Calculated properties

Crystal & Space group & System & Functional & Remark & Result \\
\hline
(001)-oriented Ni2Pt2W surface & C2/m, monoclinic & 8.6 Å film & r2SCAN+rVV10 & - & E_vac − E_F 4.99 eV \\
(010)-oriented FeMnSc2CGe2 surface & Cm, monoclinic & 3.7 Å film & DFT-r2SCAN & doubtful: this method may have relaxed the cell to another structure than the given one & N(E) within ~0.2 eV of E_F 0.334 states/eV per atom; electron spin polarization in an energy window around E_F 51.68 %; largest on-site spin moment 3.523 μB \\
(110)-oriented Mo3WTa2N4 surface & P4mm, tetragonal & 6.4 Å film & DFT-r2SCAN & - & N(E) within ~0.2 eV of E_F 0.439 states/eV per atom \\
(10-10)-oriented TiLiRb2Cl6 surface & P-3m1, trigonal & 18.1 Å film & DFT-HSE06 & - & net magnetization 0.10 Bohr magnetons per atom \\
hcp Hf & P63/mmc & (0001) surface, 10.0 Å film & rSCAN & doubtful: it includes the strain energy of another functional's geometry & γ_surf 1.88 J/m2 \\
LiNaRb2Te2 & P-4m2, tetragonal & - & DFT-HSE06 & - & calculated energy band gap 2.91 eV \\
full-Heusler SnNi2Nb & - & - & DFT (LDA) & - & N(E) within ~0.2 eV of E_F 0.606 states/eV per atom; Fermi velocity averaged over the Fermi surface 3.869 10⁵ m/s \\
CrLiRbO4 & P6_3, hexagonal & point defect S(O) (5-fold site), 1 in 24 & GW (G0W0 from r2SCAN) & - & calculated widest gap in the density of states around E_F 5.297 eV; calculated ε(lowest unoccupied) − ε(highest occupied) 5.297 eV \\
BaIr8P4 & I4/m & - & DFT-HSE06 & - & N(E) within ~0.4 eV of E_F 0.293 states/eV per atom \\
AlCuCoTa & P4mm, tetragonal & - & DFT-PBEsol & - & c13 148.3 GPa; c33 257.4 GPa; c44 132.2 GPa; Poisson's ratio (Hill) 0.300; polycrystalline P-wave velocity 5.371 km/s; transverse wave speed c_T in a polycrystalline solid 2.869 km/s \\
silver vanadium trioxide (AgVO3) & P1, triclinic & point defect Hg(Ag) (site 2 of 4), 1 in 8 & r2SCAN+D3(BJ)-ATM & doubtful: it includes the strain energy of another functional's geometry & substitutional energy 0.77 eV \\
ZnRu2W & Fm-3m, cubic & - & BLYP & - & N(E) within ~0.2 eV of E_F 0.170 states/eV per atom; Fermi velocity averaged over the Fermi surface 4.784 10⁵ m/s \\
(11-20)-oriented Ba2Li2PSb surface & P-6m2, hexagonal & 9.4 Å film & DFT (LDA) & - & electron affinity (EA) 2.39 eV \\
LaPd2Ga2 & P4/nmm & - & DFT-r2SCAN & - & cell length a 4.438 angstrom; c-axis lattice parameter 9.963 angstrom; mass density 8.313 g/cm3; average nearest-neighbor distance ⟨d_NN⟩ 2.682 angstrom; shortest interatomic distance 2.494 angstrom \\
(110)-oriented Zn2CuTa surface & P4mm, tetragonal & 4.0 Å film & HISS+SOC & - & E_vac − E_F 4.03 eV \\
GaInSSe & Pmn2_1, orthorhombic & - & PET-MAD-S 1.6+D3(BJ) (machine-learned potential) & - & lowest zone-centre optic mode frequency (negative when imaginary) 47.70 cm^-1 \\